{"formula": "Ni₂Ti₃", "sg": "P3̄m1, trigonal", "xc": "PBE", "formation energy per atom [eV/atom]": -0.14}
{"formula": "half-Heusler LiZnAs", "sg": "F-43m", "xc": "AM05", "formation energy per atom [eV/atom]": -0.47}
{"formula": "rubidium hexachloroplumbate(IV) (Rb₂PbCl₆)", "sg": "Fm3̄m, cubic", "xc": "PBE", "remark": "doubtful: it includes the strain energy of another functional's geometry", "formation energy per atom [eV/atom]": -1.34, "measured": "formation enthalpy -1293 kJ/mol, or -1.489 eV/atom (single crystal, 298 K)"}
{"formula": "Ru₃Ta₂Ti", "sg": "P4/mmm, tetragonal", "xc": "MACE-MPA-0 (machine-learned potential)", "formation energy per atom [eV/atom]": -0.48}
{"formula": "CNTaTi", "sg": "P4/mmm, tetragonal", "xc": "PBE", "formation energy per atom [eV/atom]": -1.07}
{"formula": "Cr₃Mo", "sg": "Fm3̄m, cubic", "xc": "LAK", "formation energy per atom [eV/atom]": 0.50}
{"formula": "cubic cadmium(II) telluride", "xc": "PBEsol", "formation energy per atom [eV/atom]": -0.37, "measured": "formation enthalpy -100 kJ/mol (β)"}
{"formula": "AlB2N2P", "sg": "I-4m2", "xc": "r²SCAN", "formation energy per atom [eV/atom]": -0.73}
{"formula": "AgSb", "sg": "P3m1, trigonal", "xc": "PET-OMat-S (machine-learned potential)", "remark": "doubtful: it relaxed to a cell whose proportions differ from the given one's by over 8%", "formation energy per atom [eV/atom]": 0.17}
{"formula": "CoRuSi₂", "sg": "P4/mmm, tetragonal", "xc": "r²SCAN", "remark": "doubtful: it includes the strain energy of another functional's geometry", "formation energy per atom [eV/atom]": -0.42}
{"formula": "MoNSiW", "sg": "Pmm2, orthorhombic", "xc": "SevenNet-0 (machine-learned potential)", "formation energy per atom [eV/atom]": -0.28}
{"formula": "Al₂AsGaSb₂", "sg": "Cm, monoclinic", "xc": "LDA", "remark": "doubtful: it includes the strain energy of another functional's geometry", "formation energy per atom [eV/atom]": -0.22}